β-Ga1.25Al0.75O3/β-Ga0.5Al1.5O3 heterojunction on β-Ga1.25Al0.75O3(−201) by a dielectric-dependent hybrid + spin-orbit coupling (remark: this method failed a lab check: barrier for holes) -> valence band offset E_v(β-Ga1.25Al0.75O3) − E_v(β-Ga0.5Al1.5O3) 0.261 eV
Hg0.625Mg0.375S0.75Se0.25/Zn0.0625Cd0.9375S0.625Se0.375 heterojunction on ZnS0.3125Te0.6875(001) by HSE06 + spin-orbit coupling -> conduction band offset E_c(Zn0.0625Cd0.9375S0.625Se0.375) − E_c(Hg0.625Mg0.375S0.75Se0.25) 0.350 eV, valence band offset E_v(Hg0.625Mg0.375S0.75Se0.25) − E_v(Zn0.0625Cd0.9375S0.625Se0.375) 0.047 eV, computed E_g(Hg0.625Mg0.375S0.75Se0.25) 1.378 eV, computed E_g(Zn0.0625Cd0.9375S0.625Se0.375) 1.775 eV
orthorhombic Pd3Te2(010) grown on SiO2(001) [I-42d] by r2SCAN+rVV10 -> shortest distance across the interface 2.03 angstrom, interface dipole -2.73 eV
MoS2 on ZrSe2 by r2SCAN+rVV10 -> E_b 15.73 meV/Å^2, interlayer spacing 3.321 angstrom, interface dipole -0.033 eV
a-ZnO0.73N0.18/monolayer WS2 by DFT (r2SCAN) (remark: a learned potential made the glass; this method failed its lab check) -> insulator density 5.049 g/cm^3, optical permittivity of the dielectric 4.873
cubic TmMg(110) grown on hexagonal YCuO2(10-10) by r2SCAN+rVV10 (remark: this method failed a lab check: work of separation) -> separation work 1.99 J m-2
crystalline Nb on top of a-HfO2, interfacial oxygen 4.5 nm⁻² by DFT (r2SCAN) (remark: a learned potential made the glass; this method failed its lab check) -> eWF 3.972 eV
P-62m CaP(10-10) on Fm-3m K2PtCl6(110) by r2SCAN+rVV10 with HSE06 band edges -> valence band offset E_v(CaP) − E_v(K2PtCl6) 2.64 eV, conduction band offset E_c(CaP) − E_c(K2PtCl6) 0.74 eV
a-Y0.7B0.3O1.5/GaN by r2SCAN with hybrid band edges (remark: a learned potential made the glass; this method failed a lab check: barrier for electrons) -> conduction band offset (barrier for electrons) 2.172 eV
cubic ScPtSb(110) deposited on cubic K2S(111) by r2SCAN+rVV10 with HSE06 band edges -> valence band offset E_v(ScPtSb) − E_v(K2S) 2.13 eV, conduction band offset E_c(ScPtSb) − E_c(K2S) -0.45 eV
AlAs/ZnTe0.3125S0.6875 heterojunction on GaAs(110) by HSE06 + spin-orbit coupling -> valence band offset E_v(AlAs) − E_v(ZnTe0.3125S0.6875) 0.151 eV, computed E_g(AlAs) 1.969 eV, computed E_g(ZnTe0.3125S0.6875) 1.954 eV
Pm-3m PdCu3(100) on Pm-3m TlCl(100) by r2SCAN+rVV10 (remark: this method failed a lab check: work of separation) -> separation work 0.75 J m-2
abrupt SiO2/Si(111) interface containing interstitial sodium, 0.49×10¹⁴ per cm² by DFT (r2SCAN) (remark: an idealized interface; this method failed its lab check) -> solute segregation energy ΔE_seg referenced to a bulk-like site in Si -2.77 eV
orthorhombic LaLuO3(100) grown on tetragonal SnO2(100) by r2SCAN+rVV10 -> separation work 2.14 J m-2, shortest distance across the interface 2.02 angstrom, interface dipole -1.77 eV
largely disordered Lu3W on top of a-HfSiO4, interfacial oxygen 7 nm⁻² by DFT (r2SCAN) (remark: a learned potential made the glass) -> electrode work function (WF) after interface cleavage 3.293 eV
orthorhombic CoAsS(010) deposited on cubic K2O(111) by r2SCAN+rVV10 with HSE06 band edges -> valence band offset E_v(CoAsS) − E_v(K2O) -0.55 eV, conduction band offset E_c(CoAsS) − E_c(K2O) -1.98 eV